Formula & Symmetry & System & Theory & Remark & Result \\
\hline
MoSi$_{2}$ (molybdenum disilicide) & I4/mmm & interstitial ruthenium (Ru$_{\mathrm{i}}$) & RPBE on r²SCAN geometries & not checked against measurements; may not be converged with the cell's size & Ru defect formation energy (reference: elemental bulk Ru) 5.02 eV \\
interstitial Ru in amorphous SiBCN containing 8% H & - & q = 0, average of the lowest-energy sites of the cells & r²SCAN+rVV10 on r²SCAN geometries & not checked against measurements; the glass is a bond-switching model; the guest binds to a flaw of the glass in some cells; the glass settled further in some cells & formation energy in the Ru-rich limit (bulk Ru reference) 0.83 eV; solution energy (atomic Ru reference) -5.84 eV \\
HfN & Fm-3m & Si on N's site, rich limits set by the pure elements or spontaneous vacancies, ignoring other compounds & r²SCAN & not checked against measurements & dissolution energy of Si from bulk Si (Hf-rich) 2.60 eV; dissolution energy of Si from bulk Si (N-rich) 3.48 eV \\
NiAl (nickel monoaluminide) & Pm$\bar{3}$m & interstitial chlorine (Cl$_{\mathrm{i}}$), lowest-energy site, Cl coordinated by 2 Ni and 2 Al, relative to gas-phase Cl$_{2}$ & PBEsol on rescaled r²SCAN geometries & not checked against measurements; the small cell strains the interstitial, raising its energy & energy of solution ΔE$_{sol}$ (ZPE not included) 5.16 eV; impurity solution energy after r2SCAN zero-point correction 5.21 eV \\
TiAl$_{3}$ (titanium trialuminide) & I4/mmm & substitutional lanthanum on the titanium site (LaTi) & PBEsol on r²SCAN geometries & not checked against measurements & La impurity formation energy, referenced to bulk La and bulk Ti 2.47 eV \\
amorphous Al2O3 & - & one H2O molecule, at one cell's lowest site, centred 2 Å from the nearest atom of the undisturbed glass, closest contact H to O 1.42 Å & rev-vdW-DF2 on r²SCAN+rVV10 geometries & not checked against measurements; a learned potential made the glass; for the intact gas, which may also react with the glass & solution energy (relative to the free gas, negative if bound) -0.65 eV \\
RuAl & Pm-3m & Cu on Al's site & RPBE on r²SCAN geometries & not checked against measurements & Cu impurity formation energy, referenced to bulk Cu and bulk Al 2.22 eV \\
low-density amorphous SiO$_{2}$ network & - & one He atom, min.-energy site, 1 cell, d(center–nearest atom) = 3.09 Å in pristine glass, min. contact d(He···O) = 3.10 Å & r²SCAN on r²SCAN+rVV10 geometries & not checked against measurements; the glass is a bond-switching model & solution energy (relative to the free gas, negative if bound) -0.01 eV \\
added Sn atom in a-SiCN:H (H content 39 at.%) & - & +2 charge state, Fermi level at the middle of the gap, averaged over supercells using the most stable site in each & r²SCAN & not checked against measurements; the glass is a bond-switching model; the glass settled further in some cells & formation energy in the Sn-rich limit (bulk Sn reference) 3.51 eV; solution energy (atomic Sn reference) 0.38 eV \\
phosphosilicate glass with one P to eight Si (modelled as Si32P4O74) & - & one Kr atom, at one cell's lowest site, centred 2.78 Å from the nearest atom of the undisturbed glass, closest contact Kr to O 2.93 Å & r²SCAN+rVV10 & not checked against measurements; the glass is a bond-switching model & solution energy (relative to the free gas, negative if bound) 0.00 eV; ZPE correction to the solution energy 0.01 eV \\
W2N & I41/amd & Cu on N's site & PBEsol on r²SCAN geometries & not checked against measurements; the host's order may not be its lowest & defect formation energy of dissolved Cu, chemical potentials set by bulk Cu and N$_{2}$ 4.81 eV \\
Pt (platinum) & Fm$\bar{3}$m & interstitial carbon (C$_{\mathrm{i}}$), C in its ground-state site, adjacent to 4 Pt, carbon reference state: diamond & r²SCAN+rVV10 on rescaled r²SCAN geometries & the same calculation in r2SCAN missed its lab check on heats of solution; run without spin, though r2SCAN would give the crystal moments & energy of solution ΔE$_{sol}$ (ZPE not included) 1.70 eV \\